Cl₂LiO₄Sb₃ in Amm2, (110)-oriented surface, 5.6 Å film; SevenNet-0 (machine-learned potential) (remark: doubtful: the cell's symmetry or starting geometry may have kept it from a lower structure); surface energy 0.33 J/m²
Ni₄Pd, (110) film, about 8 Å thick ({210} on the underlying cubic axes), with Fe for the outermost Ni; PBEsol; calculated band gap 0.00 eV
O₈ScSi₂Ta in I4̄, neutral vacant O site (site 1 of 2), 48-atom cell; HSE06; calculated widest gap near the Fermi level 2.777 eV; calculated gap between filled and empty levels 2.777 eV
BaMgAu in P-62m; PET-OMAD-S (machine-learned potential); formation energy -0.49 eV per atom
Ca₃Sr₄, (110) film, about 10 Å thick ({110} on the underlying cubic axes); PBEsol; lattice constant a 6.466 Å; lattice constant b 31.09 Å; mean distance to the nearest neighbour 3.759 Å; height between the outermost atoms 6.371 Å
Ga₅InP₆ in Pmm2, substitutional Al impurity at the Ga site (site 1 of 3), 3.33% Al; PBEsol; calculated widest gap near the Fermi level 1.332 eV; calculated gap between filled and empty levels 1.332 eV
Li₂CN₂ (lithium cyanamide) in I4/mmm, (100)-oriented surface, 7.3 Å film; PBE0@PBE; ionization potential 6.08 eV
AgMg₅Sn₄ in P4/mmm; HSE06; density of states within about 0.2 eV of the Fermi level 0.346 states/eV per atom
Au₂MgSc in P6₃/mmc, neutral vacant Mg site, 32-atom cell; r²SCAN; density of states within about 0.4 eV of the Fermi level 0.552 states/eV per atom
La₂OSe₂ in Cmc2₁, (110)-oriented surface, 8.0 Å film; r²SCAN; ionization potential 5.48 eV
AuMgPdPt in Pmmm, substitutional Pb impurity at the Mg site, 1 in 8; PBEsol; substitution energy 1.30 eV
Ag₃C₆K₂N₆Na in P3̄1m, neutral K self-interstitial, 54-atom cell; PBEsol; largest shift of a host atom 0.295 Å